Computed values

With HSE06-D3(BJ)//r²SCAN+rVV10, we obtain for the reaction O-SnMe3* + H2O → O-SnMe2(OH)* + CH4 (co-reactant's ligand exchange; following O-H* + SnMe4 → O-SnMe3* + CH4; the grafted Sn is bonded to one O of the surface) on α-cristobalite SiO2(101) with 4.9 single silanols per nm² (1.63 nm² cell) a slab LUMO energy relative to vacuum after the reaction step (any gaseous product removed) of -1.17 eV.